DFT results

orthorhombic K$_4$SnTe$_2$Se$_2$ [Pnma] (temperature: 300 K) was studied in r2SCAN+rVV10, where its lattice thermal conductivity equals 0.38 W/(m K), its isotopically pure lattice thermal conductivity equals 0.39 W/(m K), its lattice thermal conductivity in 100 nm grains equals 0.34 W/(m K), its lattice thermal diffusivity equals 0.35 mm²/s, its isochoric heat capacity equals 1.10 MJ/(m³ K) and its heat capacity weighted anharmonic linewidth percent of frequency equals 5.5.